Simulation summary

Calculations on Ga7P3As3Sb (R3m) with DFT-r2SCAN yield a ΔHf of -0.4 eV atom⁻¹.

With SevenNet-0 (machine-learned potential), we obtain for SrAuGe3 (I4mm) a ΔHf of -0.4 eV atom⁻¹.

Calculations on HfZrNb2Ge2 (I4mm) with DFT-HSE06 yield a ΔHf of -0.8 eV atom⁻¹.

With DFT-r2SCAN, we obtain for MnCo2Sn3 (Cmmm) a ΔHf of 0.0 eV atom⁻¹.

Calculations on Sr2IrAgC (P4/mmm) with MACE-MPA-0 (machine-learned potential) yield a ΔHf of -0.3 eV atom⁻¹.

With DFT-PBEsol, we obtain for BeCdSSe (P3m1) a ΔHf of -0.6 eV atom⁻¹.

With RPA@r2SCAN, we obtain for NiB4 (R-3m) a ΔHf of 0.0 eV atom⁻¹.

With SevenNet-0 (machine-learned potential), we obtain for BaNiSi2 (R3m) a ΔHf of -0.5 eV atom⁻¹.

With PET-MAD-S 1.6 (machine-learned potential), we obtain for Ti2Al3 (P4/m) a ΔHf of -0.5 eV atom⁻¹.

With r2SCAN+rVV10, we obtain for Cs2KRhH6 (Fm-3m) a ΔHf of -0.4 eV atom⁻¹.

With PET-OMat-S (machine-learned potential), we obtain for Zn2InSb2 (P-3m1) a ΔHf of 0.0 eV atom⁻¹.

Calculations on Cu7Sn (Fm-3m) with DFT-HSE06 yield a ΔHf of 0.0 eV atom⁻¹.